Simulation summary

Within HSE06, Mn interstitial migration in monoclinic HfO2 in P2_1/c, monoclinic (path: the lowest for long-range travel along one line, charge +2) (remark: a change of spin could lower the barrier; the supercell may bias an open shell's anisotropy; not checked against measurements) is found to have a strain derivative of the migration barrier for biaxial strain in the (001) plane (tensile positive) of -7 meV/% and a strain derivative of the migration barrier for uniaxial stress along [100] (tensile strain positive) of -36 meV/%.